First-principles data

formula  space group  theory  result
monoclinic Mn2Na2S3  C2/c  DFT-r2SCAN  n-type DOS effective mass 4.7 m0; 300 K effective density of conduction-band states NC 2.5e+20 per cm³; E(next same-spin CB) − E(lowest CB) 0.00 eV; effective hole mass 3.7 m0; hole density-of-states effective mass 4.1 m0; effective density of states for holes at T = 300 K 2.1e+20 per cm³
monoclinic C14H18Ag2Br4N2  P21/c  r²SCAN+rVV10  n-type DOS effective mass 7.8 m0; 300 K effective density of conduction-band states NC 5.4e+20 per cm³; energy separation between the two lowest conduction bands 0.00 eV; effective hole mass 17 m0; hole density-of-states effective mass 12 m0; effective density of states for holes at T = 300 K 1.1e+21 per cm³
monoclinic InCoKCl6  C2  r²SCAN+U+rVV10  n-type DOS effective mass 15 m0; 300 K effective density of conduction-band states NC 1.4e+21 per cm³; E(next same-spin CB) − E(lowest CB) 0.54 eV; effective hole mass 12 m0; hole density-of-states effective mass 10 m0; effective density of states for holes at T = 300 K 7.9e+20 per cm³
monoclinic Ce2LiNa3O6  C2/m  DFT-r2SCAN  n-type DOS effective mass 17 m0; 300 K effective density of conduction-band states NC 1.8e+21 per cm³; energy separation between the two lowest conduction bands 0.06 eV; effective hole mass 3.2 m0; hole density-of-states effective mass 4.5 m0; effective density of states for holes at T = 300 K 2.4e+20 per cm³
monoclinic Al2Ca3As4  C2/c  DFT-r2SCAN  n-type DOS effective mass 1.5 m0; 300 K effective density of conduction-band states NC 4.6e+19 per cm³; energy separation between the two lowest conduction bands 0.06 eV; effective hole mass 0.35 m0; hole density-of-states effective mass 0.41 m0; effective density of states for holes at T = 300 K 6.7e+18 per cm³
Fr2BeTe2  Ibam  r²SCAN+rVV10  n-type DOS effective mass 0.22 m0; 300 K effective density of conduction-band states NC 2.6e+18 per cm³; energy separation between the two lowest conduction bands 0.62 eV; effective hole mass 1.5 m0; hole density-of-states effective mass 1.9 m0; effective density of states for holes at T = 300 K 6.6e+19 per cm³
orthorhombic ReInBa4O8  Cmmm  DFT-r2SCAN  n-type DOS effective mass 4.7 m0; 300 K effective density of conduction-band states NC 2.6e+20 per cm³; E(next same-spin CB) − E(lowest CB) 0.61 eV; effective hole mass 10 m0; hole density-of-states effective mass 7.2 m0; effective density of states for holes at T = 300 K 4.8e+20 per cm³
tetragonal CoCdNa2O4  I-4  r²SCAN+U  n-type DOS effective mass 11 m0; 300 K effective density of conduction-band states NC 9.2e+20 per cm³; E(next same-spin CB) − E(lowest CB) 0.00 eV; effective hole mass 18 m0; hole density-of-states effective mass 15 m0; effective density of states for holes at T = 300 K 1.5e+21 per cm³
trigonal NpFePbO6  P-31c  r²SCAN+U  n-type DOS effective mass 18 m0; 300 K effective density of conduction-band states NC 2e+21 per cm³; E(next same-spin CB) − E(lowest CB) 0.00 eV; effective hole mass 2.4 m0; hole density-of-states effective mass 3.8 m0; effective density of states for holes at T = 300 K 1.9e+20 per cm³
monoclinic RuBa2O2Se2  C2/m  DFT-r2SCAN  n-type DOS effective mass 3.2 m0; 300 K effective density of conduction-band states NC 1.5e+20 per cm³; E(next same-spin CB) − E(lowest CB) 0.26 eV; effective hole mass 1.9 m0; hole density-of-states effective mass 5.5 m0; effective density of states for holes at T = 300 K 3.2e+20 per cm³
hexagonal CmCd3P3  P63/mmc  DFT-r2SCAN  n-type DOS effective mass 2.0 m0; 300 K effective density of conduction-band states NC 7.2e+19 per cm³; E(next same-spin CB) − E(lowest CB) 0.00 eV; effective hole mass 0.50 m0; hole density-of-states effective mass 0.80 m0; effective density of states for holes at T = 300 K 1.8e+19 per cm³
monoclinic W3ZrCs2O12  C2  DFT-r2SCAN  n-type DOS effective mass 5.1 m0; 300 K effective density of conduction-band states NC 2.9e+20 per cm³; energy separation between the two lowest conduction bands 0.53 eV; effective hole mass 3.5 m0; hole density-of-states effective mass 8.0 m0; effective density of states for holes at T = 300 K 5.6e+20 per cm³
CeCuOSe  P4/nmm  DFT-r2SCAN  n-type DOS effective mass 1.1 m0; 300 K effective density of conduction-band states NC 2.8e+19 per cm³; E(next same-spin CB) − E(lowest CB) 0.11 eV; opposite-spin CB edge relative to the overall CB minimum 0.45 eV; effective hole mass 12 m0; hole density-of-states effective mass 8.0 m0
Ca2GeSiN4  I-4  DFT-r2SCAN  n-type DOS effective mass 0.38 m0; 300 K effective density of conduction-band states NC 5.8e+18 per cm³; energy separation between the two lowest conduction bands 0.37 eV; effective hole mass 1.9 m0; hole density-of-states effective mass 3.4 m0; effective density of states for holes at T = 300 K 1.6e+20 per cm³
CuMgPt2O6  Cmmm  DFT-r2SCAN  n-type DOS effective mass 5.3 m0; 300 K effective density of conduction-band states NC 3.1e+20 per cm³; E(next same-spin CB) − E(lowest CB) 0.08 eV; effective hole mass 2.5 m0; hole density-of-states effective mass 2.5 m0; effective density of states for holes at T = 300 K 9.7e+19 per cm³
trigonal NiTlNaF6  P-31c  r²SCAN+U  n-type DOS effective mass 0.54 m0; 300 K effective density of conduction-band states NC 1e+19 per cm³; E(next same-spin CB) − E(lowest CB) 0.64 eV; opposite-spin CB edge relative to the overall CB minimum 0.05 eV; effective hole mass 26 m0; hole density-of-states effective mass 20 m0
monoclinic InFe2I8  Cm  r²SCAN+U+rVV10  n-type DOS effective mass 3.5 m0; 300 K effective density of conduction-band states NC 1.6e+20 per cm³; E(next same-spin CB) − E(lowest CB) 0.07 eV; effective hole mass 1.7 m0; hole density-of-states effective mass 3.2 m0; effective density of states for holes at T = 300 K 1.4e+20 per cm³
orthorhombic NH4Be(NH3)F3·NH3  P212121  r²SCAN+rVV10  n-type DOS effective mass 0.56 m0; 300 K effective density of conduction-band states NC 1.1e+19 per cm³; energy separation between the two lowest conduction bands 1.21 eV; effective hole mass 17 m0; hole density-of-states effective mass 15 m0; effective density of states for holes at T = 300 K 1.4e+21 per cm³
monoclinic BiLaRb2Te4  P2/m  r²SCAN+rVV10  n-type DOS effective mass 0.52 m0; 300 K effective density of conduction-band states NC 9.4e+18 per cm³; energy separation between the two lowest conduction bands 0.62 eV; effective hole mass 0.88 m0; hole density-of-states effective mass 1.2 m0; effective density of states for holes at T = 300 K 3.3e+19 per cm³
tetragonal Cd2LaNaO4  I4/mmm  DFT-r2SCAN  n-type DOS effective mass 0.21 m0; 300 K effective density of conduction-band states NC 2.4e+18 per cm³; energy separation between the two lowest conduction bands 4.37 eV; effective hole mass 0.96 m0; hole density-of-states effective mass 6.2 m0; effective density of states for holes at T = 300 K 3.9e+20 per cm³
monoclinic CoAc2CeO6  P21/c  r²SCAN+U  n-type DOS effective mass 32 m0; 300 K effective density of conduction-band states NC 4.6e+21 per cm³; E(next same-spin CB) − E(lowest CB) 0.02 eV; effective hole mass 1.9 m0; hole density-of-states effective mass 2.0 m0; effective density of states for holes at T = 300 K 7e+19 per cm³
tetragonal La3Si6N11  P4bm  DFT-r2SCAN  n-type DOS effective mass 5.8 m0; 300 K effective density of conduction-band states NC 3.5e+20 per cm³; energy separation between the two lowest conduction bands 0.00 eV; effective hole mass 1.6 m0; hole density-of-states effective mass 1.6 m0; effective density of states for holes at T = 300 K 5.1e+19 per cm³
hexagonal N2H8SiF6  P63mc  r²SCAN+rVV10  n-type DOS effective mass 0.55 m0; 300 K effective density of conduction-band states NC 1e+19 per cm³; energy separation between the two lowest conduction bands 1.71 eV; effective hole mass 25 m0; hole density-of-states effective mass 27 m0; effective density of states for holes at T = 300 K 3.5e+21 per cm³
monoclinic HfI4  C2/c  r²SCAN+rVV10  n-type DOS effective mass 2.1 m0; 300 K effective density of conduction-band states NC 7.9e+19 per cm³; energy separation between the two lowest conduction bands 0.00 eV; effective hole mass 2.1 m0; hole density-of-states effective mass 4.0 m0; effective density of states for holes at T = 300 K 2e+20 per cm³
rhombohedral InScSe2  R-3m  r²SCAN+rVV10  n-type DOS effective mass 2.6 m0; 300 K effective density of conduction-band states NC 1e+20 per cm³; energy separation between the two lowest conduction bands 0.03 eV; effective hole mass 0.21 m0; hole density-of-states effective mass 0.26 m0; effective density of states for holes at T = 300 K 3.3e+18 per cm³
triclinic C14H18Cl2N6O6  P-1  r²SCAN+rVV10  n-type DOS effective mass 7.2 m0; 300 K effective density of conduction-band states NC 4.8e+20 per cm³; energy separation between the two lowest conduction bands 0.10 eV; effective hole mass 4.6 m0; hole density-of-states effective mass 4.6 m0; effective density of states for holes at T = 300 K 2.5e+20 per cm³
monoclinic C12H8B2I2  C2/m  r²SCAN+rVV10  n-type DOS effective mass 1.5 m0; 300 K effective density of conduction-band states NC 4.8e+19 per cm³; energy separation between the two lowest conduction bands 2.01 eV; effective hole mass 2.6 m0; hole density-of-states effective mass 2.6 m0; effective density of states for holes at T = 300 K 1e+20 per cm³
monoclinic OsKONCl5  P21/m  r²SCAN+rVV10  n-type DOS effective mass 22 m0; 300 K effective density of conduction-band states NC 2.6e+21 per cm³; E(next same-spin CB) − E(lowest CB) 0.00 eV; effective hole mass 5.6 m0; in-plane hole effective mass m*h,∥ 3.8 m0; hole density-of-states effective mass 9.2 m0
aluminogermanate sodalite Al3Na4Ge3O12Br  -  DFT-r2SCAN  n-type DOS effective mass 0.47 m0; 300 K effective density of conduction-band states NC 8e+18 per cm³; energy separation between the two lowest conduction bands 1.71 eV; hole density-of-states effective mass 32 m0; effective density of states for holes at T = 300 K 4.6e+21 per cm³; energy spacing of the two uppermost valence bands 0.00 eV
chalcopyrite CdGeP2  -  DFT-r2SCAN  n-type DOS effective mass 0.11 m0; 300 K effective density of conduction-band states NC 8.9e+17 per cm³; energy separation between the two lowest conduction bands 0.34 eV; effective hole mass 0.34 m0; hole density-of-states effective mass 0.35 m0; effective density of states for holes at T = 300 K 5.3e+18 per cm³
rhombohedral InCeTe2  R-3m  r²SCAN+rVV10  n-type DOS effective mass 22 m0; 300 K effective density of conduction-band states NC 2.7e+21 per cm³; E(next same-spin CB) − E(lowest CB) 0.00 eV; effective hole mass 0.34 m0; hole density-of-states effective mass 0.34 m0; effective density of states for holes at T = 300 K 5e+18 per cm³
tetragonal LiCmTiO4  P4/nmm  DFT-r2SCAN  n-type DOS effective mass 2.5 m0; 300 K effective density of conduction-band states NC 9.9e+19 per cm³; E(next same-spin CB) − E(lowest CB) 0.00 eV; effective hole mass 2.3 m0; hole density-of-states effective mass 8.0 m0; effective density of states for holes at T = 300 K 5.6e+20 per cm³